Computed values

Within r2SCAN, Ni₁₅Zn₄Ge (P4/mmm) is found to have a plasma frequency of 3.89 eV, a rms Fermi velocity of 3.20 ×10⁵ m/s, a resistivity times mean free path of 12.2 ×10⁻¹⁶ Ω m², a lowest plasma frequency of 3.32 eV, a highest plasma frequency of 4.14 eV and a resistivity times mean free path along best axis of 10.7 ×10⁻¹⁶ Ω m².

Within r2SCAN, Pd5Al2Si (Pbam) is found to have a plasma frequency of 4.31 eV, a rms Fermi velocity of 5.36 ×10⁵ m/s, a resistivity times mean free path of 15.0 ×10⁻¹⁶ Ω m², a lowest plasma frequency of 3.74 eV, a highest plasma frequency of 5.02 eV and a resistivity times mean free path along best axis of 11.4 ×10⁻¹⁶ Ω m².

Within r2SCAN, Y₂Zn₂Al (Immm) is found to have a plasma frequency of 4.05 eV, a rms Fermi velocity of 4.24 ×10⁵ m/s, a resistivity times mean free path of 13.9 ×10⁻¹⁶ Ω m², a lowest plasma frequency of 2.86 eV, a highest plasma frequency of 4.76 eV and a resistivity times mean free path along best axis of 9.59 ×10⁻¹⁶ Ω m².

Within r2SCAN, SrLaNi₂As₂ (P3̄m1) is found to have a plasma frequency of 3.21 eV, a rms Fermi velocity of 5.30 ×10⁵ m/s, a resistivity times mean free path of 25.9 ×10⁻¹⁶ Ω m², a lowest plasma frequency of 0.45 eV, a highest plasma frequency of 3.92 eV and a resistivity times mean free path along best axis of 17.4 ×10⁻¹⁶ Ω m².

CuAu2ZnAl (P21/m) was studied in r2SCAN, where its plasma frequency equals 6.16 eV, its rms Fermi velocity equals 10.8 ×10⁵ m/s, its resistivity times mean free path equals 14.5 ×10⁻¹⁶ Ω m², its lowest plasma frequency equals 5.04 eV, its highest plasma frequency equals 6.75 eV and its resistivity times mean free path along best axis equals 11.9 ×10⁻¹⁶ Ω m².

Within r2SCAN+rVV10, Rb₂AgPbCl₆ (P2₁/c) is found to have a plasma frequency of 2.11 eV, a rms Fermi velocity of 5.67 ×10⁵ m/s, a resistivity times mean free path of 64.1 ×10⁻¹⁶ Ω m², a lowest plasma frequency of 1.91 eV, a highest plasma frequency of 2.32 eV and a resistivity times mean free path along best axis of 57.1 ×10⁻¹⁶ Ω m².

Ba₂MgAgZn₂ (Ibam) was studied in r2SCAN, where its plasma frequency equals 2.68 eV, its rms Fermi velocity equals 3.40 ×10⁵ m/s, its resistivity times mean free path equals 24.9 ×10⁻¹⁶ Ω m², its lowest plasma frequency equals 1.96 eV, its highest plasma frequency equals 3.06 eV and its resistivity times mean free path along best axis equals 19.5 ×10⁻¹⁶ Ω m².

Within r2SCAN, Hf₂Ni₂Sn (Cmmm) is found to have a plasma frequency of 4.51 eV, a rms Fermi velocity of 5.26 ×10⁵ m/s, a resistivity times mean free path of 13.3 ×10⁻¹⁶ Ω m², a lowest plasma frequency of 2.62 eV, a highest plasma frequency of 6.14 eV and a resistivity times mean free path along best axis of 7.67 ×10⁻¹⁶ Ω m².

Co₆Zn₅Ge (P2/m) was studied in r2SCAN, where its plasma frequency equals 5.38 eV, its rms Fermi velocity equals 6.76 ×10⁵ m/s, its resistivity times mean free path equals 12.6 ×10⁻¹⁶ Ω m², its lowest plasma frequency equals 4.90 eV, its highest plasma frequency equals 5.91 eV and its resistivity times mean free path along best axis equals 11.2 ×10⁻¹⁶ Ω m².

ScPd3Pt (C2/m) was studied in r2SCAN, where its plasma frequency equals 3.62 eV, its rms Fermi velocity equals 3.83 ×10⁵ m/s, its resistivity times mean free path equals 16.9 ×10⁻¹⁶ Ω m², its lowest plasma frequency equals 3.15 eV, its highest plasma frequency equals 3.87 eV and its resistivity times mean free path along best axis equals 14.9 ×10⁻¹⁶ Ω m².

Mg₂MnNbN₄ (P2/m) was studied in r2SCAN, where its plasma frequency equals 2.73 eV, its rms Fermi velocity equals 3.94 ×10⁵ m/s, its resistivity times mean free path equals 26.7 ×10⁻¹⁶ Ω m², its lowest plasma frequency equals 2.01 eV, its highest plasma frequency equals 3.17 eV and its resistivity times mean free path along best axis equals 20.8 ×10⁻¹⁶ Ω m².

Within r2SCAN+rVV10, ordered Na₀.₈Li₀.₂Bi (P4/mmm) is found to have a plasma frequency of 7.27 eV, a rms Fermi velocity of 12.9 ×10⁵ m/s, a resistivity times mean free path of 13.1 ×10⁻¹⁶ Ω m², a lowest plasma frequency of 2.42 eV, a highest plasma frequency of 8.73 eV and a resistivity times mean free path along best axis of 9.40 ×10⁻¹⁶ Ω m².

Within r2SCAN, Au₃Al₂ (Pnma) is found to have a plasma frequency of 4.52 eV, a rms Fermi velocity of 8.02 ×10⁵ m/s, a resistivity times mean free path of 20.5 ×10⁻¹⁶ Ω m², a lowest plasma frequency of 4.25 eV, a highest plasma frequency of 4.75 eV and a resistivity times mean free path along best axis of 19.1 ×10⁻¹⁶ Ω m².

Within r2SCAN+rVV10, Ag₂AlGeSe₄ (I4̄) is found to have a plasma frequency of 1.34 eV, a rms Fermi velocity of 2.24 ×10⁵ m/s, a resistivity times mean free path of 68.6 ×10⁻¹⁶ Ω m², a lowest plasma frequency of 1.02 eV, a highest plasma frequency of 1.47 eV and a resistivity times mean free path along best axis of 58.0 ×10⁻¹⁶ Ω m².

Within r2SCAN, Mg₃NiSi₃ (C2/m) is found to have a plasma frequency of 4.38 eV, a rms Fermi velocity of 6.48 ×10⁵ m/s, a resistivity times mean free path of 17.5 ×10⁻¹⁶ Ω m², a lowest plasma frequency of 3.44 eV, a highest plasma frequency of 5.47 eV and a resistivity times mean free path along best axis of 12.0 ×10⁻¹⁶ Ω m².

La₂PtGa₂ (C2/m) was studied in r2SCAN, where its plasma frequency equals 2.75 eV, its rms Fermi velocity equals 3.21 ×10⁵ m/s, its resistivity times mean free path equals 22.8 ×10⁻¹⁶ Ω m², its lowest plasma frequency equals 1.81 eV, its highest plasma frequency equals 3.57 eV and its resistivity times mean free path along best axis equals 14.8 ×10⁻¹⁶ Ω m².

Within r2SCAN, NdCu₄P₂ (Pnnm) is found to have a plasma frequency of 2.25 eV, a rms Fermi velocity of 3.91 ×10⁵ m/s, a resistivity times mean free path of 41.0 ×10⁻¹⁶ Ω m², a lowest plasma frequency of 2.15 eV, a highest plasma frequency of 2.31 eV and a resistivity times mean free path along best axis of 37.3 ×10⁻¹⁶ Ω m².

Within r2SCAN, Rh₆Al₂B (Fm3̄m) is found to have a plasma frequency of 5.02 eV, a rms Fermi velocity of 4.70 ×10⁵ m/s and a resistivity times mean free path of 9.60 ×10⁻¹⁶ Ω m².

Fe₂Ru₄GaAl (P4/mmm) was studied in r2SCAN, where its plasma frequency equals 3.76 eV, its rms Fermi velocity equals 3.28 ×10⁵ m/s, its resistivity times mean free path equals 12.9 ×10⁻¹⁶ Ω m², its lowest plasma frequency equals 3.52 eV, its highest plasma frequency equals 3.87 eV and its resistivity times mean free path along best axis equals 12.3 ×10⁻¹⁶ Ω m².

Within r2SCAN, CaPd₂Al₂ (P4/nmm) is found to have a plasma frequency of 5.31 eV, a rms Fermi velocity of 6.56 ×10⁵ m/s, a resistivity times mean free path of 12.2 ×10⁻¹⁶ Ω m², a lowest plasma frequency of 4.38 eV, a highest plasma frequency of 5.71 eV and a resistivity times mean free path along best axis of 10.3 ×10⁻¹⁶ Ω m².

Within r2SCAN, TmFe6Sn6 (P6/mmm) is found to have a plasma frequency of 2.41 eV, a rms Fermi velocity of 2.97 ×10⁵ m/s, a resistivity times mean free path of 27.1 ×10⁻¹⁶ Ω m², a lowest plasma frequency of 2.23 eV, a highest plasma frequency of 2.74 eV and a resistivity times mean free path along best axis of 25.0 ×10⁻¹⁶ Ω m².

Within r2SCAN, La2RuZn16 (R3m) is found to have a plasma frequency of 2.71 eV, a rms Fermi velocity of 3.39 ×10⁵ m/s, a resistivity times mean free path of 25.0 ×10⁻¹⁶ Ω m², a lowest plasma frequency of 2.68 eV, a highest plasma frequency of 2.76 eV and a resistivity times mean free path along best axis of 25.0 ×10⁻¹⁶ Ω m².

Within r2SCAN+rVV10, PdInBi₃ (C2/m) is found to have a plasma frequency of 4.23 eV, a rms Fermi velocity of 7.22 ×10⁵ m/s, a resistivity times mean free path of 21.3 ×10⁻¹⁶ Ω m², a lowest plasma frequency of 3.49 eV, a highest plasma frequency of 5.23 eV and a resistivity times mean free path along best axis of 15.1 ×10⁻¹⁶ Ω m².

Within r2SCAN+rVV10, SnBi₂ (C2/m) is found to have a plasma frequency of 8.79 eV, a rms Fermi velocity of 13.8 ×10⁵ m/s, a resistivity times mean free path of 9.11 ×10⁻¹⁶ Ω m², a lowest plasma frequency of 7.68 eV, a highest plasma frequency of 9.42 eV and a resistivity times mean free path along best axis of 8.19 ×10⁻¹⁶ Ω m².

SrPdBi (I4₁md) was studied in r2SCAN+rVV10, where its plasma frequency equals 3.49 eV, its rms Fermi velocity equals 5.97 ×10⁵ m/s, its resistivity times mean free path equals 24.4 ×10⁻¹⁶ Ω m², its lowest plasma frequency equals 3.16 eV, its highest plasma frequency equals 3.65 eV and its resistivity times mean free path along best axis equals 22.1 ×10⁻¹⁶ Ω m².

ZrFe₆Ge₆ (P6/mmm) was studied in r2SCAN, where its plasma frequency equals 1.12 eV, its rms Fermi velocity equals 2.02 ×10⁵ m/s, its resistivity times mean free path equals 96.2 ×10⁻¹⁶ Ω m², its lowest plasma frequency equals 0.98 eV, its highest plasma frequency equals 1.35 eV and its resistivity times mean free path along best axis equals 67.8 ×10⁻¹⁶ Ω m².

Sc6RuRh (I4/mmm) was studied in r2SCAN, where its plasma frequency equals 2.11 eV, its rms Fermi velocity equals 2.54 ×10⁵ m/s, its resistivity times mean free path equals 30.8 ×10⁻¹⁶ Ω m², its lowest plasma frequency equals 2.08 eV, its highest plasma frequency equals 2.13 eV and its resistivity times mean free path along best axis equals 30.1 ×10⁻¹⁶ Ω m².

Ba₂Pd₆GeB (R3̄m) was studied in r2SCAN, where its plasma frequency equals 2.84 eV, its rms Fermi velocity equals 3.48 ×10⁵ m/s, its resistivity times mean free path equals 24.2 ×10⁻¹⁶ Ω m², its lowest plasma frequency equals 2.58 eV, its highest plasma frequency equals 2.95 eV and its resistivity times mean free path along best axis equals 22.4 ×10⁻¹⁶ Ω m².

FeNi₁₄As (P4/mmm) was studied in r2SCAN, where its plasma frequency equals 3.99 eV, its rms Fermi velocity equals 2.31 ×10⁵ m/s, its resistivity times mean free path equals 10.4 ×10⁻¹⁶ Ω m², its lowest plasma frequency equals 3.98 eV, its highest plasma frequency equals 4.00 eV and its resistivity times mean free path along best axis equals 10.2 ×10⁻¹⁶ Ω m².

Within r2SCAN, TaNbPdPt (P4mm) is found to have a plasma frequency of 4.86 eV, a rms Fermi velocity of 5.24 ×10⁵ m/s, a resistivity times mean free path of 11.7 ×10⁻¹⁶ Ω m², a lowest plasma frequency of 3.94 eV, a highest plasma frequency of 5.25 eV and a resistivity times mean free path along best axis of 9.97 ×10⁻¹⁶ Ω m².

Ti₅VGa₃ (P6₃/mcm) was studied in r2SCAN, where its plasma frequency equals 1.84 eV, its rms Fermi velocity equals 1.82 ×10⁵ m/s, its resistivity times mean free path equals 29.8 ×10⁻¹⁶ Ω m², its lowest plasma frequency equals 1.19 eV, its highest plasma frequency equals 2.70 eV and its resistivity times mean free path along best axis equals 15.4 ×10⁻¹⁶ Ω m².

MnPd₃In₂ (P4/mmm) was studied in r2SCAN, where its plasma frequency equals 5.86 eV, its rms Fermi velocity equals 7.60 ×10⁵ m/s, its resistivity times mean free path equals 11.2 ×10⁻¹⁶ Ω m², its lowest plasma frequency equals 5.00 eV, its highest plasma frequency equals 6.25 eV and its resistivity times mean free path along best axis equals 9.90 ×10⁻¹⁶ Ω m².